DFT results

| crystal | space group | system | functional | calculated bandgap energy [eV] | measured |
|---|---|---|---|---|---|
| Ta2IrAl3 | P63/mmc | - | HSE06 | 0.00 | - |
| tetragonal NaNbO₃ | P4mm, No. 99 | +5.4% shear strain between [001] and [110] | HSE06 | 3.45 | unstrained NaNbO3 (Pbcm): band gap 3.4 eV (approximate typical value) |